| Crystal | Case | Method | Remark | Result |
|---|---|---|---|---|
| monoclinic (P21/c) ZrO2 with Si on 3.12% of the cation sites and uncompensated vacancies on 1.56% of the O sites | stress-free, one quasi-random Zr31SiO63 cell | r2SCAN+rVV10 | not checked against measurements | total energy relative to the ferroelectric orthorhombic phase (Pca21) -14.3 meV per formula unit |
| gaseous N2H | name: diazenyl radical | PBE0-D3(BJ)//ωB97X-D3(BJ) | the neutral has a lower form | adiabatic IE 8.48 eV |
| amorphous Ta2O5 with 4.7 OH/nm² | reaction O-[C5H13O2Si]* + Hf(NMe2)4 → O-Hf(NMe2)3* + [C5H13O2Si]NMe2 (Hf(NMe2)4 = tetrakis(dimethylamido)hafnium) at a full inhibitor layer of trimethoxy(propyl)silane (bound by Si(nPr)(OMe)3 + H* → SiC5H13O2* + CH4O; 1.6 per nm²), supercell area of 1.27 nm² | r2SCAN+rVV10 | not checked against measurements; one patch of a glass that a learned potential made; other bonds change too; the slab has a lower form | energy of the adsorbed products relative to the separated reactants -0.73 eV |
| C-type Dy2O3 | interstitial arsenic atom | G0W0@r2SCAN + r2SCAN relaxation energies | a lower state may be missing; the host's gap may be too narrow; not converged with the cell's size; not checked against measurements; 4f levels left out | (-1/-3) level relative to the valence band maximum 4.23 eV |